First-principles data

Compound	Symmetry	Case	measured	Method	Remark	Result
lithium lanthanum iron oxide LiLa2FeO6	R-3, rhombohedral	oxygen-site sulfur (SO), 16.7% S-doped	-	BEEF-vdW	not the ground state	calculated maximum gap around the Fermi energy 0.480 eV; calculated energy of the lowest unoccupied state relative to the highest occupied state 0.480 eV
gallium antimonide	P42/mnm, tetragonal	neutral gallium-on-antimony antisite defect (GaSb), periodic cell with 32 atoms	-	BEEF-vdW	-	calculated energy of the lowest unoccupied state relative to the highest occupied state 0.000 eV
tungsten vanadium oxide WV2O6	P42/mnm, tetragonal	tungsten-site scandium (Sc_W), 1 of 4 replaced	-	r2SCAN+rVV10	-	electronic density of states near the Fermi level (within about 0.4 eV) 0.350 states/eV per atom; spin polarization P close to the Fermi level 99.40 %; total spin moment per cell 13 μ_B; largest local magnetic moment (spin contribution) 1.498 μ_B
intermetallic Ti3Mo2	R-3m, rhombohedral	(0001) slab, 9.1 Å slab	-	HSE06	-	calculated energy band gap 0.00 eV
aluminum oxide	P21/c, monoclinic	(010) slab, 6.0 Å slab	Al2O3 (phase not stated): mean surface energy 0.905 J/m² (polycrystal)	WC	doubtful: it includes the strain energy of another functional's geometry	γ_surf 1.48 J/m^2
Ru2PtCuAl2	P4/mmm	(110) surface, 4.3 Å film	-	r2SCAN	-	γ_surf 1.92 J/m^2
intermetallic AgAu4Sn	C2/m, monoclinic	-	-	PBEsol	-	enthalpy of formation -0.08 eV atom⁻¹
titanium gallium carbide Ti6Ga2C	P-62m, hexagonal	titanium-site zirconium (ZrTi) (14-fold site), 1 of 18 replaced	-	PET-OMAD-S (machine-learned potential)	-	substitution energy 0.46 eV
tantalum tungsten boride Ta2WB2	P4/mbm, tetragonal	(100) slab, 9.1 Å slab	-	AM05	-	electronic density of states near the Fermi level (within about 0.2 eV) 0.517 states/eV per atom
iron antimonide Fe2Sb3	R-3c, rhombohedral	(10-11) slab, 7.8 Å slab	-	HISS	doubtful	work function 4.67 eV
SrLaAu3	Cmcm	(110) surface, 7.9 Å film	-	HSE06	-	electronic density of states near the Fermi level (within about 0.2 eV) 0.460 states/eV per atom
Ti2Nb2CN3	C2/m, monoclinic	-	-	PBEsol	-	V/N 10.1 Å³ per atom
intermetallic Ir3Ni	I4/mmm, tetragonal	(100) slab, 3.7 Å slab	-	LDA	doubtful: it includes the strain energy of another functional's geometry	γ_surf 3.58 J/m^2
zirconium selenide Zr2Se3	R-3, rhombohedral	-	-	PBEsol	-	electronic density of states near the Fermi level (within about 0.4 eV) 0.449 states/eV per atom
PdAuSnSb	P3m1	(11-20) surface, 8.4 Å film	-	r2SCAN	-	electronic density of states near the Fermi level (within about 0.2 eV) 0.404 states/eV per atom
IrRh	P4/mmm	neutral B interstitial, 32-atom cell, Ir-rich	-	r2SCAN	-	E_form 0.26 eV
intermetallic Hf4FePt	P4/mcc, tetragonal	iron-site osmium (OsFe), 1 of 4 replaced	-	LDA	-	electronic density of states near the Fermi level (within about 0.4 eV) 1.067 states/eV per atom
zirconium selenide Zr3Se4	C2/m, monoclinic	(110) slab, 10.4 Å slab	-	LDA	-	electronic density of states near the Fermi level (within about 0.2 eV) 0.642 states/eV per atom
IrPt4Pd3	C2/m	neutral Pd-on-Ir antisite, 32-atom cell, from the pure elements	-	mBEEF	doubtful: it includes the strain energy of another functional's geometry	E_form -0.50 eV
Y6Te3Se2	C2/m	neutral Y vacancy (next to 3 Se and 3 Te), 33-atom cell	-	HSE12	-	electronic density of states near the Fermi level (within about 0.4 eV) 0.451 states/eV per atom
Co3GaAl3	R-3m	neutral Al-on-Ga antisite, 28-atom cell	-	OFR2	-	electronic density of states near the Fermi level (within about 0.4 eV) 0.467 states/eV per atom; spin polarization P close to the Fermi level 20.67 %; total spin moment per cell 3.259 μ_B; largest local magnetic moment (spin contribution) 0.302 μ_B
Mn2SnF6	P-31m	-	-	HSE03	-	net magnetic moment μ 1.11 μB per atom
AgIn2	Fm-3m	neutral In-on-Ag antisite, 24-atom cell, In-rich	-	MS-PBEl	doubtful: it includes the strain energy of another functional's geometry	E_form 0.20 eV
hafnium tantalum niobium carbide Hf2TaNbC4	I4/mmm, tetragonal	carbon-site silicon (SiC) (next to 4 Hf, 1 Nb and 1 Ta), 1 of 16 replaced	-	r2SCAN	-	electronic density of states near the Fermi level (within about 0.4 eV) 0.277 states/eV per atom